pristine (010) facet of Pnma NiSi (smallest lattice constant b), surface Si atom (bonded to 4 Ni, and to S of the adsorbate; level with the adsorbate-free surface's top heavy atom) beside reacted EtSH (split into C2H5S (on Si) and H (on Si)), surface coverage 0.89 nm⁻²
functional: RPBE ΔSCF on r²SCAN+rVV10 geometries
remark: its lab check passed, but had no case like this; the thin slab distorts; the surface is metastable, as it has a lower form; other products may be lower
silicon 2p3/2 electron binding energy below the Fermi level after calibration against a single experimental peak: 99.53 eV
Si 2p3/2 BE shift from the substrate signal: -0.14 eV

gaseous LuI2, name: lutetium diiodide
functional: ωB97X-D3(BJ)
Lu–I distance (center to ligand): 2.717 Å
I–Lu–I angle: 142 degrees

adsorbed AlHF2 on Al/Ni-terminated NiAl(110)
functional: detailed balance with unit sticking on RPBE//rev-vdW-DF2
remark: the same calculation in rev-vdW-DF2 missed its lab check on binding energies
lg(k_des/s⁻¹) at T = 200 °C: 3.7
lg(k_des/s⁻¹) at T = 300 °C: 6.0
lg(k_des/s⁻¹) at T = 400 °C: 7.6

the reaction Cu(hfac)2* → Cu(CF3C(O)CC(CF3)O)(hfac)* + H* on Cu(111), hfac: hexafluoroacetylacetonate
functional: RPBE//rev-vdW-DF2
remark: the barrier may be too low, as DFT didn't follow the whole path; the reactant is unbound in this method, so this means little
forward activation barrier from the adsorbed reactant: 1.64 eV

SiOC(CH3)(CHC(CH3)(O))(a) fragmentation to acac(a) + Si(a) on (111)-oriented molybdenum, acac: acetylacetonate
functional: optB88-vdW//rev-vdW-DF2
remark: the same calculation in rev-vdW-DF2 missed its lab check; the barrier may be too low, as DFT didn't follow the whole path
forward activation barrier from the adsorbed reactant: 0.44 eV

non-crystalline sp² BN, reaction B-N + NH3 → B-NH2 + H-N of one molecule with one B-N bond, in the pre-reactive complex formed at one typical 1.46 Å bond, where the B to be attacked has 3 N neighbours in the host and the leaving N binds 3 B at 106° and 128° to that bond
functional: r²SCAN+rVV10
remark: the glass is a bond-switching model; other bonds change too; the molecule is no longer intact at the start
Bader atomic charge Q of the attacked boron centre: 2.28 e
QTAIM charge of the leaving N atom: -2.23 e
Bader charge on the N atom of the molecule: -1.45 e
Bader effective charge of the H atom that undergoes transfer: 0.52 e

low-density a-InGaZnO4 (ρ = 5.53 g/cm³), Ga atom (bonded to 4 O at 1.83 to 1.90 Å) (the lower in coupling of 2 such), melt-quench model no. 5, without defects
functional: HSE06 on r²SCAN geometries
remark: such values missed their lab check; a learned potential made the glass
⁷¹Ga quadrupole coupling constant (C_Q): -16.2 MHz

MgF2(110), ligand transfer F* + BCl3 → Cl* + BFCl2, which hands Cl to a top Mg atom (originally bonded to 5 F), 1.58 nm² cell
functional: r²SCAN+rVV10
remark: this method missed its lab check on barriers; no saddle was found; the ligand ends on another atom
energy barrier from the adsorbed state: 0.58 eV